Calculated properties

ZrSn₂ (space group Fddd, orthorhombic); r2SCAN+rVV10, for the best-conducting or the mean polarisation; energy of the lowest plasmon for the best-conducting or the mean polarisation 15.58 eV
Ti₂TcB₂ (space group P4/mbm, tetragonal); anisotropic Eliashberg theory in r2SCAN; superconducting temperature by anisotropic Eliashberg theory in r2SCAN 0.0 K
LiGaH₄ (lithium gallium hydride) (space group I4₁/a, tetragonal); r2SCAN+rVV10; density 2.35 g/cm³; energy above competing phases 42 meV/atom; cohesive energy 2.45 eV/atom
NaPo₆Te₂ (space group P3̄m1, trigonal); r2SCAN meta-GGA; density 7.92 g/cm³; cohesive energy 2.19 eV/atom; states at Fermi level 0.719 per eV per atom
CaMgPt₂ (space group P4/mmm, tetragonal); r2SCAN meta-GGA; density 10.45 g/cm³; energy above competing phases 144 meV/atom; cohesive energy 4.60 eV/atom; states at Fermi level 0.23 per eV per atom
CsCl₂F₇ (space group C2/m, monoclinic); HSE06 hybrid DFT; electronic permittivity 1.99; lowest optical vibration at Γ -42 cm⁻¹; highest vibration at Γ, with the longitudinal shift 721 cm⁻¹
Ra₃Ba (space group Pm3̄m, cubic); DFT (PBE); density 4.87 g/cm³; cohesive energy 1.46 eV/atom; states at Fermi level 1.20 per eV per atom
CaPtN (space group P4/mmm, tetragonal); r2SCAN+rVV10; width of the clear window above the lowest plasmon 0.00 eV; width of the hyperbolic range of photon energy 1.75 eV; chroma C* 2; lightness L* 78; redness a* -1; yellowness b* -2
LiHfF5 (space group I-4); r2SCAN meta-GGA; electronic permittivity 2.06; lowest optical vibration at Γ 89 cm⁻¹; highest vibration at Γ, with the longitudinal shift 660 cm⁻¹
RbAgSe (space group Cmcm, orthorhombic); r2SCAN+rVV10; formation energy -0.77 eV per atom
Rh₄SiP (space group P4/mmm, tetragonal); r2SCAN meta-GGA; net magnetic moment 0.00 μB per atom
Si₂P₆O₃F₂ (space group P2, monoclinic); r2SCAN+rVV10; density 2.06 g/cm³; energy above competing phases 48 meV/atom; cohesive energy 4.83 eV/atom
TiTaCu₃As₄ (space group P4̄3m, cubic); r2SCAN meta-GGA; density 6.59 g/cm³; energy above competing phases 249 meV/atom; cohesive energy 4.15 eV/atom; states at Fermi level 0.12 per eV per atom
CaAl₄ (space group I4/mmm, tetragonal); r2SCAN meta-GGA; resistivity at 300 K of a square wire 8 nm wide in r2SCAN 35.2 μΩ cm
Cs₂MnBr₆ (space group Fm3̄m, cubic); r2SCAN+U+rVV10; volume 32.6 Å³ per atom
ThBeC (space group Cmcm); r2SCAN+rVV10; net magnetic moment 0.00 μB per atom
Nb₂ReAl (space group Fm3̄m, cubic); DFT (PBEsol); formation energy -0.09 eV per atom
fluorite-type PtSn₂; r2SCAN meta-GGA; resistivity at 300 K 11.7 μΩ cm
Li₂PtP (space group P6₃/mmc, hexagonal), wavelength: 633, thickness: 10; r2SCAN, for the best-conducting or the mean polarisation; energy of the lowest plasmon for the best-conducting or the mean polarisation 17.80 eV
RhSi₂P₂ (space group C2/c, monoclinic); r2SCAN meta-GGA; volume 16.6 Å³ per atom
BiAuI₂Br₂ (space group C2/m, monoclinic); r2SCAN meta-GGA; density 5.77 g/cm³; cohesive energy 2.30 eV/atom
CaCdIn₆ (space group Fm3̄m, cubic); r2SCAN meta-GGA; net magnetic moment 0.00 μB per atom
Zr₂Te₄O₁₁Br₂ (space group P1̄, triclinic); r2SCAN meta-GGA; electronic permittivity by r2SCAN 4.64
perovskite cadmium titanate (space group Pnma, orthorhombic); r2SCAN meta-GGA; formation energy -2.52 eV per atom [expt.: CdTiO3 (α): formation enthalpy -294.42 kcal/mol (298 K)]
LiPdCuSi (space group F4̄3m, cubic); isotropic Eliashberg theory in r2SCAN; superconducting temperature by isotropic Eliashberg theory 0.7 K
KSrSb₂O₆ (space group Fm3̄m, cubic); r2SCAN, for the best-conducting or the mean polarisation; photon energy at which transitions between bands give an ε2 of 1 for the best-conducting or the mean polarisation 4.28 eV; energy of the lowest plasmon for the best-conducting or the mean polarisation 2.12 eV
Tl₂HgZnS₄ (space group P3m1, trigonal); r2SCAN+rVV10; volume 23.8 Å³ per atom
PON (space group Pnma); DFT (PBEsol); net magnetic moment 0.00 μB per atom
Rh₂CoGa (space group Fm3̄m, cubic); a learned potential; height above the crystal of the lowest other structure that a search finds, as a learned potential alone relaxes both 15 meV per atom
RbAlF4 (space group Ima2); at 0 K, r2SCAN; largest clamped Pockels coefficient r 1.41 pm/V; clamped n³r in the best direction 3.8 pm/V; largest clamped n³r over the permittivity along the field 0.61 pm/V
theta-Al2O3 (space group C2/m); r2SCAN meta-GGA; formation energy -3.29 eV per atom [expt.: Al2O3 (rhombohedral, R-3c): formation enthalpy -1675.7 kJ/mol, or -3.4735 eV/atom (298 K)]
KCuHfS₃ (space group Cmcm, orthorhombic); r2SCAN meta-GGA; static dielectric constant 27.4